Q: What does SevenNet-0 (machine-learned potential) give for BaK₂O₇Ta₂ (space group I4/mmm, tetragonal)?
A: The shear modulus (VRH average) is 51.21 GPa, the Hill-averaged Young's modulus is 130.1 GPa, the elastic stiffness constant C11 is 260.6 GPa, the elastic stiffness constant C12 is 54.34 GPa, the elastic stiffness constant C13 is 43.99 GPa and the elastic stiffness constant C33 is 111.9 GPa.

Task: estimate the PET-OMAD-S (machine-learned potential) result for Cu7Ag (space group Fm-3m) (on the lattice of Pd7Ag).
Answer: shear modulus (VRH average) 19.06 GPa, Hill-averaged Young's modulus 50.52 GPa, elastic stiffness constant C11 62.15 GPa, elastic stiffness constant C12 41.30 GPa, elastic stiffness constant C44 28.52 GPa and νH 0.326